| crystal | symmetry | case | functional | E_f [eV] |
|---|---|---|---|---|
| Zn8SSe4Te3 | Pm | neutral V_Te center (site 2 of 3), 32-atom supercell, referenced to the pure elements | r²SCAN | 3.2 |